{"compound": "double perovskite La2O6PtZn", "system": "neutral O vacancy, 4e (0.26, 0.7, 0.05), O-rich environment", "method": "r²SCAN", "formation energy [eV]": 3.0}
{"compound": "orthorhombic FeHfSi", "space_group": "Pnma", "system": "neutral Hf vacancy, hafnium chemical potential at its upper limit", "method": "r²SCAN", "formation energy [eV]": 4.1}
{"compound": "SbSe2", "space_group": "C2/m", "system": "neutral Se vacancy, site 4i at 0.39 0 0.93, Se-rich", "method": "r2SCAN+rVV10", "formation energy [eV]": 0.7}
{"compound": "monoclinic Ba2O4V", "space_group": "P2_1/c", "system": "neutral O vacancy, 4e (0.29, 0.51, 0.08), O-rich environment", "method": "r2SCAN+U", "formation energy [eV]": 5.7}